First-principles data

Formula; Case; Functional; Remark; Result
hydroxylated monoclinic HfO2(-111), with 2.3 terminal OH and 2.3 bridging OH per nm²; reaction O-H* + NbF5 → O-NbF4* + HF (first ligand exchange), 1.31 nm² surface cell; r2SCAN+rVV10; -; length of the newly formed Nb–O bond in the product 1.80 angstrom
In-Ga-Zn oxide (amorphous, 5:1:6 metal atomic ratio); "Zn atom (bonded to 4 O; to 5 O without the defect; 2.78 Å from the defect) at an O vacancy holding one H (charge -1; as H on metal; the missing O was bonded to 3 In and 1 Zn; nearest metals Zn at 1.7 Å, In at 1.9 Å, In at 2.7 Å, Zn at 3.1 Å and In at 3.2 Å)"; LAK on r2SCAN geometries; "such values missed their lab check; a learned potential made the glass; metals trap two of the electrons, and in HSE06 such forms are almost never as stable as charge +1"; electric quadrupole interaction constant C_Q(⁶⁷Zn) 50.1 MHz
SiH3SiHSiH3 adsorbed on Si-terminated Mo3Si(110) precovered with 3.7 PF3 per nm²; 1.35 nm² cell; rev-vdW-DF2; the layer rearranges into a higher form than its reference, and a lower one may exist; "nearest-neighbor distance from adsorbate Si to surface Si 2.33 angstrom; d(Si_ads–Mo_surf), shortest 2.76 angstrom; d(H_ads–Mo_surf), shortest 1.88 angstrom; longest Si–H bond in the adsorbed species 1.62 angstrom; longest Si–Si bond in the adsorbed species 2.35 angstrom"
wurtzite ZnO, clean (10-10) surface; ordered monolayer of the phosphonic acid C11H23O3P (R-PO(OH)2 → RPO3H* + H*, R = undec-10-enyl, H* on a surface anion), 2.98 × 10¹⁴ molecules/cm², 1 per cell; rev-vdW-DF2; this kind of calculation missed its lab check; molecular layer thickness, taken as the vertical distance from the uncoated surface's top atom to the layer's top atom, H not counted 11.3 angstrom